With PBEsol, we obtain for La4N3 [Pm-3m] a heat of formation of -1.18 eV per atom. Calculations on magnesite (MgCO₃) [R3̄c] ((0001) plane strained biaxially by +1.5%, remaining dimensions unchanged) with WC yield a computed minimum vertical band gap of 5.473 eV. With r2SCAN, we obtain for Zr₂BiKO₆ [P4mm] a V/N of 14.6 Å3/atom. With PET-OMat-S (machine-learned potential), we obtain for Al₂Mo [Cmmm] a polycrystalline shear modulus in the Voigt-Reuss-Hill approximation of 75.85 GPa, a Young's modulus (Voigt–Reuss–Hill average) of 192.4 GPa, a Poisson's ratio (Hill) of 0.268, a longitudinal wave velocity of the polycrystalline aggregate of 6.644 km/s, a vt (polycrystal) of 3.738 km/s and a Debye temperature from elastic wave velocities of 498.9 K. With PET-OMat-S (machine-learned potential), we obtain for Hf₂KN₃ [P3̄m1] a V/N of 14.0 Å3/atom. Calculations on BeRbCl₃ [Cmc2₁] (+0.8% [001] uniaxial strain) with PET-OMat-S (machine-learned potential) yield an energy relative to the unstrained structure of 0.146 meV atom⁻¹ and an axial stress under uniaxial loading (tensile positive) of 0.199 GPa. With r2SCAN, we obtain for HfCu₂MgTe₄ [I4̄2m] ((001) biaxial strain, ε = -1%) a lowest zone-center optical phonon frequency (negative if imaginary) of 45.10 cm-1. With AM05, we obtain for SrCu2In2 [I4/mmm] a computed bandgap of 0.00 eV. With BEEF-vdW, we obtain for Zr₂HfS₄Se₂ [P3̄m1] a directionally averaged hole effective mass (harmonic mean) of 0.334 m_e. With r2SCAN, we obtain for AgNi₄Zr [F4̄3m] ((001) biaxial strain, ε = -1.2%) a resistivity ρ at 300 K of 12.1 μΩ·cm. With PBEsol, we obtain for Ga₂Se₂Te [I4₁md] ((110) biaxial strain, ε = -3%) a lowest zone-center optical phonon frequency (negative if imaginary) of 38.46 cm-1. Calculations on ordered Mg₀.₂₅Hg₀.₇₅S [I4̄2m] with r2SCAN yield a lowest zone-center optical phonon frequency (negative if imaginary) of 25.55 cm-1.